TaMoSeTe3, two-dimensional structure, uniaxial strain εyy = +0.5%, y in-plane and ⊥ shortest lattice vector by r²SCAN → density of states N(E) averaged over approximately EF ± 0.2 eV 0.625 states/eV per atom, strain-induced change in total energy 0.192 meV/atom, σ2D (uniaxial, tensile positive) 0.406 N/m
Sr2TiNbO6 in P4/mmm by DFT-LDA → density of states N(E) averaged over approximately EF ± 0.2 eV 0.198 states/eV per atom
B2 NiAl in Pm-3m by revPBE → density of states N(E) averaged over approximately EF ± 0.2 eV 0.440 states/eV per atom, mean Fermi velocity ⟨vF⟩ 7.049 10⁵ m/s
rhombohedral Co3RuSi4 in R3 by GGA-PBEsol → density of states N(E) averaged over approximately EF ± 0.2 eV 0.594 states/eV per atom, spin polarisation near the Fermi level -38.48 %, largest atomic spin magnetic moment 0.256 Bohr magnetons